Computed values

An O vacancy holding one H (charge 0; as H on metal; the missing O was bonded to 2 In, 1 Ga and 1 Zn; nearest metals In at 2.0 Å, Zn at 2.2 Å, Ga at 2.4 Å, In at 2.9 Å and Ga at 3.5 Å) in a-In–Ga–Zn–O with cation ratio In:Ga:Zn = 2:3:1 was studied in hybrid DFT (HSE06) (remark: not checked against measurements; a learned potential made the glass; it may ionize in a larger cell), where its energy relative to the mean of the two neighbouring charge states (positive if this form is never stable) equals 0.98 eV.
Within hybrid DFT (HSE06), interstitial H (charge 0; as H on metal; nearest metals Zn at 1.7 Å, Zn at 1.8 Å, In at 2.4 Å, Zn at 3.2 Å and In at 3.3 Å) in non-crystalline In-Zn oxide of metal composition In:Zn = 1:1 (remark: not checked against measurements; a learned potential made the glass; the structure isn't a minimum in HSE06) is found to have an energy relative to the mean of the two neighbouring charge states (positive if this form is never stable, counting only the hydride at -1) of 2.52 eV.
Within hybrid DFT (HSE06), interstitial H (charge 0; as H on metal; nearest metals Zn at 1.7 Å, Zn at 1.8 Å, In at 3.0 Å, Zn at 3.1 Å and Ga at 3.5 Å) in low-density a-InGaZnO4 (ρ = 5.24 g/cm³) (remark: not checked against measurements; a learned potential made the glass; the structure isn't a minimum in HSE06) is found to have an energy relative to the mean of the two neighbouring charge states (positive if this form is never stable, counting only the hydride at -1) of 2.42 eV.